DFT results

amorphous HfO₂ surface with an OH density of 6.7 nm⁻², reaction O-H* + Hf(OiPr)4 → O-Hf(OiPr)3* + iPrOH (Hf(OiPr)4 = tetraisopropoxohafnium) at a full inhibitor layer of (dimethylamino)trimethylsilane (bound by SiMe3(NMe2) + H* → SiC3H9* + C2H7N; 2.5 per nm²), 1.19 nm² periodic slab model / r2SCAN+rVV10 (remark: a surface atom is drawn up, over an unknown barrier; one patch of a glass that a learned potential made) / reacting H-O distance at the transition state (shorter of two): 1.16 Å / reacting H-O distance at the transition state (longer of two): 1.28 Å / reacting Hf-O distance at the transition state (shorter of two): 2.15 Å / reacting Hf-O distance at the transition state (longer of two): 2.15 Å
bare Cu(111) slab, reaction Hf(NMe2)4 → C8H23HfN4* + H* (by C-H scission; Hf(NMe2)4 = tetrakis(dimethylamido)hafnium) at a full inhibitor layer of 1,3-diisopropylimidazol-2-ylidene (bound by IiPr → IiPr*; 1.3 per nm²), less one molecule per cell,, 1.48 nm² periodic slab model / r2SCAN+rVV10 (remark: not checked against measurements; no path to this product was searched) / reaction energy (from the separated reactants to the adsorbed products): -1.37 eV